Computed values

compound & symmetry & method & binding energy of a hydrogen-like donor [meV] & orbital radius of a hydrogen-like donor [Å] & static permittivity that screens a point charge \\
\hline
Be$_{4}$Ga$_{4}$SbAs$_{3}$Te$_{4}$ & P222$_{1}$ & r2SCAN+rVV10 & 37.2 & 17.1 & 11.2 \\
B8 magnesium telluride & - & r2SCAN+rVV10 & 15.0 & 27.3 & 17.5 \\
ZnAlSbTe & R3m & DFT (r2SCAN) & 16.2 & 39.7 & 11.2 \\
CdGeN2 & I-42d & DFT (r2SCAN) & 15.0 & 41.0 & 11.7 \\
CuCdGaS$_{3}$ & Cm & DFT (r2SCAN) & 19.4 & 36.0 & 10.3 \\
YScSe3 & R3c & DFT (r2SCAN) & 58.3 & 6.4 & 19.8 \\
Lu$_{2}$O$_{2}$Te & P2$_{1}$/m & DFT (PBEsol) & 51.2 & 9.4 & 15.1 \\
Zn$_{2}$InGaSb$_{2}$Te$_{2}$ & P1 & r2SCAN+rVV10 & 4.7 & 111.0 & 13.9 \\